ωB97M-V//ωB97X-D3(BJ) predicts that Ru⁻ formation from gas-phase RuH⁻ by hydrogen atom loss (remark: not checked against measurements; spin-contaminated; an atom's spin-orbit lowering may be too small) has a dissociation energy at 0 K of 2.45 eV.
ωB97X-D3(BJ) gives gaseous SnCl2I⁻ (singlet, anion of: dichloroiodotin) a harmonic wavenumber (mode 1 of 6 in ascending order) of 73 cm-1, a harmonic wavenumber (mode 2 of 6 in ascending order) of 83 cm-1, a harmonic wavenumber (mode 3 of 6 in ascending order) of 113 cm-1, a harmonic wavenumber (mode 4 of 6 in ascending order) of 176 cm-1, a harmonic wavenumber (mode 5 of 6 in ascending order) of 286 cm-1 and a harmonic wavenumber (mode 6 of 6 in ascending order) of 305 cm-1.
TASK gives D022 TaPd3 (I4/mmm, tetragonal) (remark: not checked against measurements) a ballistic conductance per area (across the (001) plane) of 0.438 ×10¹⁵ S/m², a ballistic conductance per area (across the (100) plane) of 0.510 ×10¹⁵ S/m², a ballistic conductance per area (across the (110) plane) of 0.552 ×10¹⁵ S/m², a ballistic conductance per area (across the (101) plane) of 0.495 ×10¹⁵ S/m², a ballistic conductance per area (across the (111) plane) of 0.539 ×10¹⁵ S/m² and a ballistic conductance per area (mean over all planes) of 0.502 ×10¹⁵ S/m².
rev-vdW-DF2 predicts that the transition state for diffusion of H into the Si-terminated C54-TiSi2(111) surface (axes a < b < c, the most weakly bound atom of an adsorbed layer of 10.3 H atoms/nm² (7 per cell), with the others left on the surface, between its most stable site on the surface and that up to 2.15 Å deep) (remark: the clean surface is partly reconstructed; the layer reconstructs the surface, and other reconstructions may be lower) has a largest displacement of a host atom (in the cell, from all its H atoms together) of 1.13 Å and a strain energy of the host lattice (in the cell, from all its H atoms together) of 1.49 eV.
binary-encounter-Bethe (BEB) theory on Hartree-Fock orbitals with an ωB97M-V threshold gives gaseous Zr(iPr)Cl3 (name: trichloro(isopropyl)zirconium) (remark: not checked against measurements; Hartree-Fock's electronic state may differ from DFT's) a peak total electron-impact ionization cross section of 20.6 Å² and an electron energy at the peak of the ionization cross section of 74 eV.
PBE0-D3(BJ) predicts that gaseous [Y(NEt2)3]2 has a dipole moment of 0.80 D, a HOMO energy of -5.30 eV, a computed HOMO-LUMO gap of 4.98 eV, a zero-point energy of 2174.5 kJ/mol, a standard entropy at 298 K of 1117 J/(mol K) and a harmonic wavenumber of the strongest infrared band of 2948 cm-1.
r2SCAN-D4/SMD//B3LYP-D4 predicts that the aqueous cleavage of the Si-N bond of Si(OH)2-NH in the ring Si(OH)2NH(SiH2NH) (a cluster model of silicon nitride) by HF2⁻ (3 further explicit waters, etchant at 1 mol/L, an alternative to the lowest path found, direct path with no adduct) (remark: this method missed its lab check; ωB97M-V's Si-N barriers are far below those from measured etch rates) has a Gibbs energy barrier at 25 °C (largest rise from the reactants or any minimum reached first) of 34.0 kJ/mol.
DD-PBE0 on HSE06 geometries gives a substitutional Cr impurity at the Ga site in wurtzite gallium nitride (P63mc, hexagonal) (charge 0, spin 3/2, about C1 symmetry, nucleus: Ga with 4 N at 1.94 to 1.96 Å, 3.16 Å from the atom with the most spin) a quadrupole coupling eQVzz/h of ⁶⁹Ga of 4.88 MHz and a net spin on the atom (in its Voronoi cell) of 0.005 electrons.
r2SCAN on HSE06 geometries predicts that interstitial Pt in beta-silicon nitride (spin-1/2 center with charge +1 and approximate inversion symmetry (Ci)) has a net spin on all the N atoms of 0.32 electrons, a net spin on all the Pt atoms of 0.68 electrons and a net spin on all the Si atoms of 0.01 electrons.
rev-vdW-DF2//r2SCAN+rVV10 gives the etch step HF(g) → F (on 1 Ir) + H (on 1 Ir) (HF breaking its H-F bond) on clean (111) surface of iridium (lateral cell area of 1.02 nm²) (remark: not checked against measurements) an activation barrier (from the adsorbed state) of 0.54 eV, a transition-state energy (relative to the separated reactants) of 0.41 eV, a reverse barrier of 0.53 eV and an overall barrier (largest rise from any state to a later one) of 0.54 eV.
ωB97M-V without VV10//ωB97X-D3(BJ) predicts that gaseous GeCl3(Me-amd) (name: trichloro(N,N'-dimethylacetamidinato)germane) has a dipole moment of 7.20 D.
ωB97M-V/SMD//B3LYP-D4 predicts that the aqueous reaction SiF3(CH(SiH3)2) + H2O → SiF3(OH) + SiH3(CH2SiH3) (undissociated molecules at 1 mol/L in pure water, no explicit solvent) (remark: checked against only a few measurements) has a Gibbs energy of reaction at 25 °C of -83.0 kJ/mol and an electronic energy of reaction of -66.2 kJ/mol.
DFT (r2SCAN) gives an O atom (bonded to 2 In and 1 Ga at 1.82 to 2.44 Å) in InGaZnO4 in a low-density amorphous state at 5.24 g/cm³ (defect-free quenched configuration #4) (remark: such values missed their lab check; a learned potential made the glass) a quadrupole coupling C_Q of ¹⁷O of 5.97 MHz and a field-gradient asymmetry η of 0.34.
r2SCAN+rVV10 predicts that polar o-Hf0.5Zr0.5O2 with 6.25% of the cations replaced by Gd and 1.56% of the O sites left vacant as compensation (εxx = εyy = -1% referred to the polar phase's (111) plane, this phase's own lowest-energy orientation, one SQS realization, Hf15Zr15Gd2O63) has an effective coordination number of Gd of 6.4, a mean bond length of Gd of 2.286 Å, an effective coordination number of Hf of 6.7, a mean bond length of Hf of 2.125 Å, an effective coordination number of Zr of 6.6 and a mean bond length of Zr of 2.136 Å.
optB88-vdW//rev-vdW-DF2 predicts that single-atom Al adsorbate on the Ru(10-15) facet (remark: the same calculation in rev-vdW-DF2 missed its lab check) has a formation energy (against Al(s)) of -1.89 eV.
ωB97X-D3(BJ) predicts that gaseous VO2⁻ (triplet, anion of: vanadium dioxide) has a harmonic wavenumber (mode 1 of 3 in ascending order) of 291 cm-1, a harmonic wavenumber (mode 2 of 3 in ascending order) of 957 cm-1 and a harmonic wavenumber (mode 3 of 3 in ascending order) of 961 cm-1.